Task: estimate the r2SCAN result for the (100) surface plane of Pd$_2$BaP$_4$ (I4/mmm, No. 139) (10.2 Å film).
Answer: D(E) averaged from about 0.2 eV below to about 0.2 eV above E$_F$ 0.196 states/eV per atom

Task: estimate the HSE06 result for CaKSbI$_6$ (P312, No. 149).
Answer: mean atomic volume 47.1 Å^3/atom

Task: estimate the r2SCAN result for the (001) surface plane of ferberite (ferrous tungstate) (P2/c, No. 13) (7.4 Å film).
Answer: magnetization M 0.67 Bohr magnetons per atom

Task: estimate the r2SCAN result for a neutral boron interstitial defect in Co$_4$LaCaP$_4$ (P4/mmm, No. 123) (40-atom cell).
Answer: maximum atomic displacement in the host lattice 0.146 Å

Task: estimate the PBEsol result for Ru$_6$Ti$_2$B (Fm$\bar{3}$m, No. 225).
Answer: computed E$_{gap}$ 0.00 eV

Q: What does PET-OMat-S (machine-learned potential) give for Cu$_2$NiPd$_3$ (P4/mmm, No. 123)?
A: The mean atomic volume is 13.5 Å^3/atom.

Task: estimate the LDA+SOC result for Cu$_3$AsS$_4$ (P$\bar{4}$3m, No. 215).
Answer: D(E) averaged from about 0.4 eV below to about 0.4 eV above E$_F$ 0.396 states/eV per atom

Task: estimate the PBEsol result for Mg$_8$PSe$_7$ (Immm, No. 71) (close pair).
Answer: computed largest E$_g$ near the Fermi energy 1.537 eV and computed energy of the lowest unoccupied state relative to the highest occupied state 1.537 eV

Task: estimate the PBEsol result for the (100) surface plane of Al$_6$Au$_2$Pd (Immm, No. 71) (8.5 Å film).
Answer: WF 4.52 eV

Task: estimate the HSE06 result for the (010) surface plane of RbCsHOCl (Cm, No. 8) (10.8 Å film).
Answer: computed minimum vertical band gap 3.292 eV

Q: What does PBEsol give for GaInAgLa (F$\bar{4}$3m, No. 216)?
A: The mean atomic volume is 22.3 Å^3/atom.

Q: What does PBEsol give for a neutral native indium interstitial in In$_7$Ir$_3$ (Im$\bar{3}$m, No. 229) (40-atom cell) (remark: doubtful)?
A: The net spin magnetic moment per cell is 0.473 μ_B and the largest atomic spin magnetic moment is 0.055 μ_B.

Q: What does r2SCAN give for BiCu$_2$SbS$_2$F$_4$ (Amm2, No. 38)?
A: The reciprocal of the direction-averaged inverse hole effective mass is 2.620 m_e.

Task: estimate the r2SCAN result for Hf substituting for Ta in TaNb2Rh3 (P4/mmm) (1 in 4).
Answer: length of lattice vector a 2.871 Å, unit-cell parameter c 11.45 Å, avg. dopant–NN distance (12 neighbors) 2.812 Å and ΔV$_{atom}$/V$_{atom}$ 0.749 %

Task: estimate the HISS result for NbSc$_2$LiN$_4$ (Fmm2, No. 42).
Answer: computed largest E$_g$ near the Fermi energy 2.075 eV and computed energy of the lowest unoccupied state relative to the highest occupied state 2.075 eV

Task: estimate the PBEsol result for nickel at the iron position (next to 2 Al and 12 Fe) in triiron aluminide (Fe$_3$Al) (P4/mmm, No. 123) (1 in 24).
Answer: ΔE$_{sub}$ 0.27 eV

Task: estimate the PBEsol result for the (110) surface plane of Al$_5$PdRh$_4$ (P4/mmm, No. 123) (6.3 Å film).
Answer: computed E$_{gap}$ 0.00 eV

Q: What does HSE06 give for the (11-20) surface of Ca2MgO3 (P-3m1) (8.1 Å film)?
A: The IP is 4.63 eV.

Q: What does HSE06 give for a thin (110)-oriented layer of BiSn$_2$Sr$_2$ (about 9 Å thick (on the ordered crystal's own axes), with Ge for the outermost Sn)?
A: The computed E$_{gap}$ is 0.00 eV.

Task: estimate the LDA result for the (110) surface plane of Al$_2$AgMn (P4/mmm, No. 123) (7.9 Å film) (remark: doubtful).
Answer: spin polarisation of the electronic states near the Fermi level -34.89 %

Task: estimate the AM05 result for the (110) surface plane of Zn$_2$ScLa (P4/mmm, No. 123) (9.7 Å film) (remark: doubtful).
Answer: D(E) averaged from about 0.2 eV below to about 0.2 eV above E$_F$ 1.130 states/eV per atom

Q: What does LDA give for a neutral Se-on-S antisite in MoVS2Se2 (P-6m2) (24-atom cell, from the pure elements) (remark: doubtful: it includes the strain energy of another functional's geometry)?
A: The energy of formation is 0.34 eV.

Q: What does PBEsol give for sulfur at the phosphorus position (site 2 of 2) in Ga$_2$NP (P1, No. 1) (1 in 8) (remark: doubtful: it relaxed to a cell whose proportions differ from the given one's by over 8%)?
A: The ΔE$_{sub}$ is -0.08 eV.

Task: estimate the optB86b-vdW result for the (100) surface plane of Au$_6$Pd$_3$Mn$_2$ (C2/m, No. 12) (8.6 Å film).
Answer: magnetization M 0.82 Bohr magnetons per atom